Computed values

PdTa in P4/nmm, no. 129, Pd-site Ca (Ca_Pd), substituted fraction x = 1/16 | SG4 | average DOS within approximately ±0.4 eV of the Fermi level 0.727 states/eV per atom